Simulation summary

[vdW-DF-C09] Ni3Co4 (space group I4/mmm) (remark: doubtful: it includes the strain energy of another functional's geometry): formation energy = 0.00 eV/atom
[MACE-MPA-0 (machine-learned potential)] Ti4Cu5Ni (space group P4/mmm): formation energy = -0.04 eV/atom
[PBEsol] YScBN3 (space group P3m1): formation energy = -0.73 eV/atom
[PBEsol] La2CoHfO6 (space group Fm-3m) (remark: not the ground state; doubtful: it includes the strain energy of another functional's geometry): formation energy = -2.77 eV/atom